crystal & space group & method & remark & result \\
\hline
PbCo$_2$SbO$_6$ & R3 & r2SCAN+U & - & V/N 13.7 Å³/atom \\
AgInGeO$_4$ & I$\bar{4}$ & HSE06 & - & calculated band-gap energy 2.26 eV \\
Ti$_4$VZn & C2/m & r²SCAN & - & largest on-site spin moment (sphere-integrated) 2.14 Bohr magnetons \\
CaBi$_2$F$_{12}$ & P$\bar{1}$ & r2SCAN+rVV10 & - & first-order pressure coefficient of the electronic gap -67.2 meV/GPa; calculated dE_g/d ln V 1.28 eV; calculated direct band gap deformation potential ∂E$_g$,dir/∂ln V 1.26 eV; modulus of hydrostatic compression 19.1 GPa \\
Y$_3$AlGe$_2$ & Pnma & r²SCAN & - & occupation n_4p per Ge atom 3.2; DOS-weighted average of E − E$_F$ over occupied Ge 4p states -2.60 eV \\
glycine sodium nitrate & Cc & r²SCAN & - & mean atoms-in-molecules (AIM) basin volume for Na 8.7 Å^3; mean atoms-in-molecules (AIM) basin volume for C 6.7 Å^3; mean atoms-in-molecules (AIM) basin volume for O 16.9 Å^3; mean atoms-in-molecules (AIM) basin volume for N 9.7 Å^3; mean atoms-in-molecules (AIM) basin volume for H 3.9 Å^3 \\
CaMg$_4$Sn$_2$ & P4$_2$/mnm & r²SCAN & - & color coordinate L* 82; CIELAB a* -1; CIELAB yellow-blue coordinate b* -1; metric chroma C*$_{ab}$ 2 \\
Rh$_4$Ir$_3$Cu & C2/m & r²SCAN & - & ε$_1$ at 633 nm -35; Im(ε) at 633 nm 39 \\
LiTlThSe$_3$ & Cmcm & r2SCAN+rVV10 & - & ΔH$_f$ -1.48 eV/atom \\
NiIrSe$_6$ & P$\bar{1}$ & r2SCAN shifted to the HSE06 gap & - & calculated energy difference ΔE (absorption onset minus band gap) 0.20 eV; direct absorption onset at α = 10 μm⁻¹ 1.11 eV; absorption coefficient at 589 nm from direct transitions 12 per μm; η$_{max}$ of an ideal 0.5 μm thick solar cell (direct transitions only) 24.5 % \\
K$_4$InPu$_3$O$_{12}$ & I4/mmm & r²SCAN & - & NN Pu–O separation 1.98 Å; NN In–O separation 2.18 Å; NN K–O separation 2.98 Å \\
CaPt4Ga6 & P-6m2 & r²SCAN & - & DOS at E$_F$ 0.35 per eV per atom \\
Ta$_3$Fe$_3$N & Fd$\bar{3}$m & r²SCAN & - & K$_0$ 243 GPa \\
VCrMn$_2$ & Fm$\bar{3}$m & r²SCAN & - & magnetic moment on the vanadium atom -2.08 Bohr magnetons; magnetic moment on the chromium atom -2.98 Bohr magnetons; magnetic moment on the manganese atom 3.35 Bohr magnetons \\
CaBi$_2$TiO$_6$ & R3 & r2SCAN shifted to the HSE06 gap & - & direct absorption onset at α = 1 μm⁻¹ 4.16 eV; calculated energy difference ΔE (absorption onset minus band gap) 0.06 eV; direct absorption onset at α = 10 μm⁻¹ 4.17 eV; absorption coefficient at 589 nm from direct transitions 0.00 per μm; η$_{max}$ of an ideal 0.5 μm thick solar cell (direct transitions only) 0.0 % \\
C15H18O2S & P21 & r2SCAN+rVV10 & - & calculated minimum vertical gap between the valence and conduction bands 3.53 eV \\
Mn$_3$Sn$_2$S$_2$ & R$\bar{3}$m & r²SCAN & - & magnetic moment on the manganese atom 3.42 Bohr magnetons; magnetic moment on the sulfur atom -0.06 Bohr magnetons \\
Y$_2$Pd$_3$Cu$_2$ & C2/m & r²SCAN & - & V/N 17.9 Å³/atom \\
Ti$_4$ZnC$_3$ & P6$_3$/mmc & r²SCAN & - & bare conduction-electron plasma energy E$_p$ 3.24 eV; minimum Drude plasma frequency over polarization directions 1.70 eV; lowest plasmon energy 12.40 eV; total solar absorptance of an opaque surface 47 %; visible light transmission (VLT) through a 10 nm film 28 %; hyperbolic window width 0.00 eV \\
Ba3Ga2NbO9 & P-3m1 & r²SCAN & metallic, and in good metals electrons carry most of the heat & K/G 1.93; longitudinal sound velocity 6.36 km/s; transverse elastic wave velocity v$_t$ 3.52 km/s; Debye-averaged speed of sound 3.93 km/s; Θ$_D$ 497 K; minimum lattice contribution to the thermal conductivity 1.3 W/(m K) \\
SrZn$_4$Ga$_3$ & P4/mmm & r²SCAN & - & occupation n_3d per Zn atom 10; DOS-weighted average of E − E$_F$ over occupied Zn 3d states -7.46 eV; occupation n_4s per Ga atom 1.5; DOS-weighted average of E − E$_F$ over occupied Ga 4s states -6.54 eV; occupation n_4p per Ga atom 3.2; DOS-weighted average of E − E$_F$ over occupied Ga 4p states -2.60 eV \\
Hf$_3$Cu$_2$In$_3$ & P$\bar{6}$2m & r²SCAN & - & occupation n_5d per Hf atom 3.2; DOS-weighted average of E − E$_F$ over occupied Hf 5d states -2.08 eV; occupation n_3d per Cu atom 9.6; DOS-weighted average of E − E$_F$ over occupied Cu 3d states -3.58 eV; occupation n_5s per In atom 1.0; DOS-weighted average of E − E$_F$ over occupied In 5s states -6.19 eV \\
Ca$_2$Zn$_5$Ge$_3$ & P$\bar{4}$m2 & r²SCAN & - & ΔH$_f$ -0.27 eV/atom \\
Sc8RuIr2 & C2/m & r²SCAN & - & bare conduction-electron plasma energy E$_p$ 2.14 eV; minimum Drude plasma frequency over polarization directions 1.65 eV; lowest plasmon energy 12.77 eV; total solar absorptance of an opaque surface 50 %; visible light transmission (VLT) through a 10 nm film 26 %; hyperbolic window width 0.00 eV \\